First-principles data

formula & space group & case & functional & remark & result \\
\hline
double perovskite Ba$_{2}$TmNbO$_{6}$ & - & cesium atom occupying a barium lattice site (Cs$_{\mathrm{Ba}}$), 1-in-8 replacement & r²SCAN & - & spin polarisation of the electronic states near the Fermi level -99.86 %; net spin magnetization integrated over the cell 9 μB; largest local magnetic moment (spin contribution) 2.102 μB \\
cubic manganese iridium cobalt germanide (MnIrCoGe) & F$\bar{4}$3m & tin atom occupying a germanium lattice site (Sn$_{\mathrm{Ge}}$), 12.5% Sn-doped & GGA-PBEsol & doubtful & spin polarisation of the electronic states near the Fermi level 37.86 % \\
rhombohedral zirconium titanium vanadium nitride (ZrTi$_{2}$V$_{2}$N$_{5}$) & R$\bar{3}$m & sulfur atom occupying a nitrogen lattice site (S$_{\mathrm{N}}$) (next to 6 V), 1-in-20 replacement & vdW-DF2 & - & spin polarisation of the electronic states near the Fermi level -3.14 %; net spin magnetization integrated over the cell 1.42 μB; largest local magnetic moment (spin contribution) 1.134 μB \\
tetragonal intermetallic FeNiZn$_{2}$ & P4/mmm & (110) surface, 3.7-Å-thick slab & GGA-PBEsol & doubtful & spin polarisation of the electronic states near the Fermi level -26.76 % \\
rock-salt neptunium monotelluride & - & (110) surface, 10.8-Å-thick slab & LDA & - & spin polarisation of the electronic states near the Fermi level 91.13 %; largest local magnetic moment (spin contribution) 3.989 μB \\
Ni & Fm-3m & V substituting for Ni, 1 in 27 & LDA & - & spin polarisation of the electronic states near the Fermi level -43.01 %; largest local magnetic moment (spin contribution) 0.559 μB \\
orthorhombic vanadium telluride (VTe$_{5}$) & Cmcm & sheet, layer count 2 & GGA-PBEsol & doubtful & spin polarisation of the electronic states near the Fermi level 56.92 % \\
hexagonal tantalum bismuth sulfide (Ta$_{3}$Bi$_{2}$S$_{6}$) & P6$_{3}$/mcm & molybdenum atom occupying a bismuth lattice site (Mo$_{\mathrm{Bi}}$), 1-in-8 replacement & r²SCAN & - & spin polarisation of the electronic states near the Fermi level 6.52 % \\
orthorhombic scandium zinc vanadium oxide (ScZnVO$_{4}$) & Imma & fluorine atom occupying an oxygen lattice site (F$_{\mathrm{O}}$) (next to 2 Sc, 1 V and 1 Zn), 1-in-16 replacement & BEEF-vdW & - & spin polarisation of the electronic states near the Fermi level 98.38 %; net spin magnetization integrated over the cell 9 μB; largest local magnetic moment (spin contribution) 1.996 μB \\
lithium calcium cobalt hydride (LiCaCoH$_{6}$) & - & (110) film, roughly 9 Å in thickness, outermost H sites occupied by Cl & r²SCAN & doubtful & spin polarisation of the electronic states near the Fermi level 70.68 %; largest local magnetic moment (spin contribution) 0.716 μB \\
intermetallic Co$_{3}$PtNi$_{2}$ & - & (001) film, roughly 10 Å in thickness, outermost Co sites occupied by Cu & GGA-PBEsol & doubtful & spin polarisation of the electronic states near the Fermi level -71.79 % \\
tetragonal barium iron rhodium arsenide (BaFeRhAs$_{2}$) & I$\bar{4}$m2 & neutral rhodium-on-arsenic antisite (Rh$_{\mathrm{As}}$), 25-site supercell & r²SCAN & - & spin polarisation of the electronic states near the Fermi level -4.79 %; largest local magnetic moment (spin contribution) 3.081 μB \\